Computed values

(NH4)2Mg(SO4)2·6H2O (P21/c) by r2SCAN+rVV10 → mean net atomic charge of N from Bader analysis -1.20 e, mean net atomic charge of H from Bader analysis 0.59 e, mean net atomic charge of Mg from Bader analysis 1.78 e, mean net atomic charge of S from Bader analysis 4.07 e, mean net atomic charge of O from Bader analysis -1.38 e
NiIrSi (Pnma) by r²SCAN → mean net atomic charge of Ni from Bader analysis 0.08 e, mean net atomic charge of Ir from Bader analysis -1.40 e, mean net atomic charge of Si from Bader analysis 1.32 e
Ba2Zn3Sn5 (Ibam) by r²SCAN → mean net atomic charge of Ba from Bader analysis 1.28 e, mean net atomic charge of Zn from Bader analysis -0.14 e, mean net atomic charge of Sn from Bader analysis -0.43 e
Li4P2S6 (P-3m1) by r²SCAN → mean net atomic charge of Li from Bader analysis 0.90 e, mean net atomic charge of P from Bader analysis 1.33 e, mean net atomic charge of S from Bader analysis -1.04 e
LaAlNpO6 (P-31c) by r2SCAN+U → mean net atomic charge of La from Bader analysis 2.29 e, mean net atomic charge of Al from Bader analysis 2.59 e, mean net atomic charge of Np from Bader analysis 2.82 e, mean net atomic charge of O from Bader analysis -1.28 e
Pd2RhTe6 (P-31m) by r2SCAN+rVV10 → mean net atomic charge of Pd from Bader analysis -0.17 e, mean net atomic charge of Rh from Bader analysis -0.20 e, mean net atomic charge of Te from Bader analysis 0.09 e
KAgScTe3 (P2_1/m) by r2SCAN+rVV10 → mean net atomic charge of K from Bader analysis 0.80 e, mean net atomic charge of Ag from Bader analysis 0.05 e, mean net atomic charge of Sc from Bader analysis 1.67 e, mean net atomic charge of Te from Bader analysis -0.84 e
Zr3Co2AuAl3 (P-62m) by r²SCAN → mean net atomic charge of Zr from Bader analysis 1.45 e, mean net atomic charge of Co from Bader analysis -1.78 e, mean net atomic charge of Au from Bader analysis -3.04 e, mean net atomic charge of Al from Bader analysis 0.75 e
TlLa2CuS4 (Cmcm) by r2SCAN+rVV10 → mean net atomic charge of Tl from Bader analysis 0.66 e, mean net atomic charge of La from Bader analysis 1.88 e, mean net atomic charge of Cu from Bader analysis 0.45 e, mean net atomic charge of S from Bader analysis -1.22 e
Hg2AsCl2 (C2/m) by r2SCAN+rVV10 → mean net atomic charge of Hg from Bader analysis 0.54 e, mean net atomic charge of As from Bader analysis 0.08 e, mean net atomic charge of Cl from Bader analysis -0.58 e
YSc2Fe9 (R-3m) by r²SCAN → mean net atomic charge of Y from Bader analysis 1.63 e, mean net atomic charge of Sc from Bader analysis 1.44 e, mean net atomic charge of Fe from Bader analysis -0.50 e
InPuCl5 (P1) by r2SCAN+U → mean net atomic charge of In from Bader analysis 1.29 e, mean net atomic charge of Pu from Bader analysis 2.10 e, mean net atomic charge of Cl from Bader analysis -0.68 e
Sc3Mg2Ru (Cmmm) by r²SCAN → mean net atomic charge of Sc from Bader analysis 1.24 e, mean net atomic charge of Mg from Bader analysis -0.04 e, mean net atomic charge of Ru from Bader analysis -3.62 e
C4H7InO5 (Cmcm) by r2SCAN+rVV10 → mean net atomic charge of In from Bader analysis 2.10 e, mean net atomic charge of H from Bader analysis 0.14 e, mean net atomic charge of C from Bader analysis 0.83 e, mean net atomic charge of O from Bader analysis -1.27 e
Zr6NiZn5 (Immm) by r²SCAN → mean net atomic charge of Zr from Bader analysis 1.15 e, mean net atomic charge of Ni from Bader analysis -1.41 e, mean net atomic charge of Zn from Bader analysis -1.10 e
CsK2MgBr5 (Immm) by r2SCAN+rVV10 → mean net atomic charge of Cs from Bader analysis 0.86 e, mean net atomic charge of K from Bader analysis 0.85 e, mean net atomic charge of Mg from Bader analysis 1.72 e, mean net atomic charge of Br from Bader analysis -0.85 e